{"formula": "Al2Sc", "sg": "Fd-3m, #227", "case": "random distribution of aluminum vacancies, 9% of Al sites, equivalent to 5.9 per 100 total lattice sites", "xc": "GGA-PBEsol", "shortest Sc–Sc distance [Å]": 3.06, "d_min(Sc–Al) [Å]": 2.96, "shortest Al–Al distance [Å]": 2.55}